Computed values

## Cs2TlInO4 [P2/m]
PBEsol results
elastic Debye temperature: 274.9 K

## Cl1 H2 Hg1 N1 [Pmma], -0.5% uniaxial strain along [010]
HSE06+D3 results
remark: without LO-TO splitting
highest zone-center phonon: 3403 cm⁻¹

## C1 N1 Ru2 W2 [Imm2]
PBEsol results
remark: without LO-TO splitting
highest zone-center phonon: 683 cm⁻¹

## Co1 H6 La1 [R-3m], -1.5% biaxial strain in the (0001) plane
PBEsol results
lowest optical phonon at the zone centre (negative if imaginary): 111.3 cm⁻¹
mean electronic relative permittivity: 8.570
long-wavelength refractive index (mean over directions): 2.927
birefringence (extraordinary less ordinary index): 0.044

## CaIn2O4 [Fd-3m], on the lattice of CaY2O4
r2SCAN results
mean distance to the nearest neighbour: 2.272 Å
mean distance from the In site to its 6 nearest neighbours: 2.261 Å

## Hg1 Nb2 Rh4 Zn1 [Cmmm]
PET-MAD-S 1.6 (machine-learned potential) results
remark: doubtful: it relaxed to a cell whose proportions differ from the given one's by over 8%
bulk modulus: 215 GPa

## Ag1 Au2 Cu1 In8 [I4/mmm]
r2SCAN results
density: 8.941 g/cm³
mean distance to the nearest neighbour: 2.771 Å
lattice constant a: 6.494 Å
lattice constant c: 13.07 Å
mean distance from Cu to its 8 nearest neighbours: 2.747 Å
mean distance from Ag to its 8 nearest neighbours: 2.846 Å

## MgAlSiN3 [P21]
HSE06 results
formation energy: -1.34 eV per atom

## Fe2 I1 Li1 O6 [R3]
r2SCAN results
volume: 11.4 Å³ per atom

## In5As3S2O [Pmm2]
HSE06 results
remark: doubtful: it includes the strain energy of another functional's geometry
energy of mixing from In5As3S3 and In5As3O3 in the Pmm2 structure: -9.622 meV/atom

## potassium aluminate [Pna21]
AM05 results
formation energy: -2.61 eV per atom
experimental value: KAlO2 (Pbca): formation enthalpy = -1141 kJ/mol (298 K)

## Ru2AlSi [Fm-3m]
SevenNet-l3i5 (machine-learned potential) results
formation energy: -0.72 eV per atom

## Al1 Ba1 Sr2 [P4mm], on the lattice of Sr2CaAl
PBEsol results
density of states within about 0.2 eV of the Fermi level: 0.932 states/eV per atom
mean Fermi velocity: 2.550 10⁵ m/s

## Ca1 Co2 Ga1 Si1 [I4mm]
r2SCAN+rVV10 results
density of states within about 0.2 eV of the Fermi level: 0.522 states/eV per atom

## Ag2 Sb1 Ti1 [P4/mmm]
r2SCAN results
resistivity from phonons at 300 K (in the basal plane): 18.88 μΩ cm
resistivity from phonons at 300 K (along c): 66.15 μΩ cm
electron-phonon coupling constant λ: 0.243
electrons' mean free path at 300 K: 6.711 nm

## Ag1 Zn2 Zr3 [P4/mmm], -0.8% biaxial strain in the (001) plane
PET-MAD-S 1.6 (machine-learned potential) results
energy relative to the unstrained cell: 0.281 meV/atom
mean in-plane stress, positive in tension: -0.312 GPa

## Se1 Si1 Th1 [I4/mmm]
HSE06 results
remark: without LO-TO splitting
highest zone-center phonon: 326 cm⁻¹

## O4 Ra3 Sr1 [Cmmm]
LDA results
hole mass (harmonic mean over directions): 0.822 m_e

## La1 Mo2 N6 Y1 [Pm], +1.2% uniaxial strain along [001]
r2SCAN results
energy relative to the unstrained cell: 0.772 meV/atom
uniaxial stress, positive in tension: 1.268 GPa

## Ag1 Ge1 In2 Sr1 [I4mm]
SevenNet-l3i5 (machine-learned potential) results
bulk modulus: 45 GPa

## Cu2 Mg1 S4 Si1 [I-42m]
PBEsol results
calculated smallest direct gap: 1.671 eV
experimental value: Cu2 Mg1 S4 Si1 (orthorhombic, Pmn21): band gap = 3.2 eV

## Ag1 S2 Sc1 [P-421m]
r2SCAN results
calculated smallest direct gap: 0.973 eV

## Ta2WMo [P4mm]
PBEsol results
elastic constant C13: 175.7 GPa
elastic constant C33: 380.6 GPa
elastic constant C44: 102.7 GPa
Drude plasma energy (mean over directions): 7.577 eV
Drude plasma energy (in the basal plane): 7.700 eV
Drude plasma energy (along c): 7.324 eV

## CaMg3Bi2N6 [P1]
SCAN results
calculated smallest direct gap: 0.900 eV

## Ge1 In1 Sb1 Se1 [P3m1]
rVV10 results
shear modulus (Hill average): 16.74 GPa
Young's modulus (Hill average): 42.73 GPa
elastic constant C11: 71.07 GPa
elastic constant C12: 21.62 GPa
elastic constant C13: 21.44 GPa
elastic constant C33: 33.84 GPa

## 1T-platinum disulfide
HISS results
calculated smallest direct gap: 2.134 eV

## MgCd3Pd6Si2 [R3m]
optB88-vdW results
remark: doubtful: it includes the strain energy of another functional's geometry
energy of mixing from Mg2Pd3Si and Cd2Pd3Si in the R-3m structure: -5.800 meV/atom

## F6 Li2 Na1 Zn1 [I4/m]
PBEsol results
lowest optical phonon at the zone centre (negative if imaginary): -208.9 cm⁻¹

## CuSn5 [Cmmm]
PET-OMat-S (machine-learned potential) results
bulk modulus: 51 GPa

## Cu1 Li1 Na1 P1 S4 [I-4], +1.6% biaxial strain in the (001) plane
r2SCAN+D3(BJ) results
lowest optical phonon at the zone centre (negative if imaginary): 75.66 cm⁻¹
mean electronic relative permittivity: 5.189
long-wavelength refractive index (mean over directions): 2.278
birefringence (extraordinary less ordinary index): -0.042

## Ag5 Sb1 Y1 [P4/mmm]
PBEsol results
remark: without LO-TO splitting
highest zone-center phonon: 171 cm⁻¹

## Ir1 Rh1 Sn4 [P4/mmm]
PBEsol results
remark: doubtful
resistivity times mean free path, ρλ (mean over directions): 13.42 10⁻¹⁶ Ω m²
resistivity times mean free path, ρλ (along c): 14.84 10⁻¹⁶ Ω m²